crystal	system	theory	remark	log10 of the net turnover frequency in s⁻¹ at 150 °C, neglecting competing reactions	log10 of the net turnover frequency in s⁻¹ at 250 °C, neglecting competing reactions	log10 of the net turnover frequency in s⁻¹ at 350 °C, neglecting competing reactions
amorphous SiO2 surface bearing 4.1 OH groups per nm²	reaction O-H* + Ru(tmm)(CO)3 → O-Ru(CO)3(tmm·H)* (Ru(tmm)(CO)3 = tricarbonyl(trimethylenemethane)ruthenium) at a full inhibitor layer of trimethoxy(propyl)silane (bound by Si(nPr)(OMe)3 + H* → SiC5H13O2* + CH4O; 2.8 per nm²), less one molecule per cell,, 1.45 nm² cell, gas at 10 Pa	transition-state theory on r²SCAN+rVV10	not checked against measurements; an unconfirmed saddle; one patch of a glass that a learned potential made; the product can fall back, so it assumes a further step that takes 1 s; the slab has a lower form; with estimated vibrations	-11.2	-11.8	-12.2